crystal  system  functional  result
product complex (PC) for Rh(CH2CHCH2)3 + CH3SH → Rh(CH2CHCH2)2(CH3S) + CH3CHCH2 (protolysis, gas phase)  singlet state  ωB97X-D3(BJ)  Rh-C internuclear distance for the bond broken in going from reactants to products 2.25 Å; MBO(Rh–C) for the bond broken during the reaction 0.94; H-S internuclear distance for the bond broken in going from reactants to products 3.81 Å; MBO(H–S) for the bond broken during the reaction 0.00; Rh–S distance (bond formed in the reaction) 2.37 Å; Mayer bond order of the Rh–S bond formed in the reaction 0.86
pre-reaction complex of the gas-phase protolysis RhCl3 + (CH3)3CNH2 → Rh((CH3)3CNH)Cl2 + HCl  singlet state  ωB97X-D3(BJ)  Rh–C distance for the extra bond between the two reactants 2.73 Å; Mayer bond order (MBO) of the additional Rh–C bond linking the reactants 0.14; Hirshfeld partial charge summed over the first reactant's atoms -0.43 e